DFT results

Task: estimate the HSE06 + spin-orbit coupling result for free holes in yttrium zinc oxide (Y₂ZnO₄) (C2/m, monoclinic).
Answer: Seebeck coefficient α for a doping density of 1e+18/cm³ at room temperature 593 μV/K, Seebeck coefficient α for a doping density of 1e+19/cm³ at room temperature 395 μV/K, Seebeck coefficient α for a doping density of 1e+20/cm³ at room temperature 204 μV/K and Seebeck coefficient α for a doping density of 1e+21/cm³ at room temperature 60 μV/K